Calculated properties

zinc blende GaAs, Te_As center | HSE06 (remark: this method missed its lab check) | highest stable charge: 1 e | lowest stable charge: 0.00 e
amorphous HfO₂ with 6.7×10¹⁴ OH/cm², reaction Hf(NEtMe)4 → HfC12H32N4(H)* (in which the surface's O-H bond parts, with what it took from the surface in brackets; Hf(NEtMe)4 = tetrakis(ethylmethylamido)hafnium) at a full inhibitor layer of bis(dimethylamino)dimethylsilane (bound by SiMe2(NMe2)2 + H* → SiC4H12N* + C2H7N; 1.7 per nm²), 1.19 nm² surface unit cell, gas-phase pressure of 10 Pa | transition-state theory on ωB97M-V//r²SCAN+rVV10 (remark: not checked against measurements; a product has no bond to the surface, and might desorb; one patch of a glass that a learned potential made; with estimated vibrations) | log10 of the reverse rate constant in s⁻¹ (250 °C): 11.7
SiH₂I₂ on unpassivated NiSi(010) in Pnma notation (short axis = b), coverage 0.89 × 10¹⁴ cm⁻², molecular state | r²SCAN+rVV10 (remark: partly dissociated, with a bond stretched by over 18%; the thin slab distorts; the surface is metastable, as it has a lower form; at best metastable, as a reacted form is lower in r2SCAN+rVV10) | net Bader charge on the adsorbate: -0.70 e | work function change on adsorption: -0.27 eV
bixbyite In2O3 (Ia-3), interstitial Ar, in the growth that favours it most, with chemical potentials relative to the elements of 0 eV for Ar | r²SCAN with HSE06 band edges (remark: a lower state may be missing; not checked against measurements) | formation energy with Fermi level at valence band top (charge 0): 5.16 eV | formation energy with Fermi level in mid gap: 5.16 eV
NiSi2 (Fm-3m), (210) surface, outer planes as cut: Ni/Si2/Ni/Si2 at depths of 0.0/0.6/1.2/1.8 Å | optB88-vdW//rev-vdW-DF2 (remark: not checked against measurements; in this method the crystal is unstable against its neighbouring phases) | surface energy (at mid-range chemical potentials): 1.41 J/m²
*CH₂CN + *O → *CHCN + *OH on Co(0001) | RPBE//rev-vdW-DF2 | activation barrier from the separately adsorbed reactants: 1.27 eV
amorphous Si₃N₄ with NH₂ and NH (rearranged, 3.4 NH₂/nm² replaced by F), reaction NH2(surface) + HF(g) → F(surface) + NH3(g), in-plane supercell area: 1.16 nm2 | RPBE//r²SCAN+rVV10 (remark: not checked against measurements; its edge-sharing tetrahedra may be unusually reactive; one patch of a glass that a learned potential made) | mean reaction energy (from zero up to this coverage): -0.96 eV | mean reaction energy (from 2.6 per nm² up to this coverage): -0.64 eV
melt-quenched amorphous InGaZnO₄ (quench rate 3 K/ps), Zn atom (bonded to 4 O; 3.52 Å from the defect) at an O vacancy holding two H (charge 0; as two H on metals; the missing O was bonded to 2 In and 1 Zn; nearest metals In at 2.0 Å, In at 2.1 Å, Zn at 2.2 Å, Ga at 2.9 Å and Zn at 3.3 Å) | HSE06 on r²SCAN geometries (remark: such values missed their lab check; a learned potential made the glass) | quadrupole coupling C_Q of ⁶⁷Zn: -24.1 MHz
surface reaction Al(CH₃)₃Br_ads → Al(CH₃)₃_ads + Br_ads on Al₃Sc(111), Al/Sc termination | harmonic transition-state theory on rev-vdW-DF2 (remark: this method missed its lab check on barriers; an adsorbate has partly split) | log10 of the forward rate constant in s⁻¹ (200 °C): 11.8 | log10 of the forward rate constant in s⁻¹ (300 °C): 12.0 | log10 of the forward rate constant in s⁻¹ (400 °C): 12.0
Σ3 (112)[11̄0] symmetric tilt CSL boundary in CsCl-type RhAl with Rh substituted by Mo, solute at the most compressed Rh site of the GB, 1 atom per 0.87 nm² | r²SCAN (remark: not checked against measurements) | segregation energy from a substitutional site in bulk RhAl (negative if bound): 0.23 eV
pristine GaN(101̄0), surface Ga atom (bonded to 3 N, and to In of the adsorbate; 0.1 Å above the adsorbate-free surface's top heavy atom) beside reacted InMe3 (split into CH3In (on Ga and N), CH3 (on N) and CH3 (on Ga)), 1.01 nm⁻² coverage | r²SCAN+rVV10 (remark: other products may be lower) | shortest bond length Ga-N: 1.94 Å | longest bond length Ga-N: 1.97 Å | bond length Ga-In (to the adsorbate): 2.62 Å
gaseous BHI, name: hydridoiodoboron | PBE0-D3(BJ)//ωB97X-D3(BJ) | adiabatic ionization energy: 7.42 eV